Computed values

- Mo2Zr Laves phase: AM05 average DOS within approximately ±0.4 eV of the Fermi level 0.614 states/eV per atom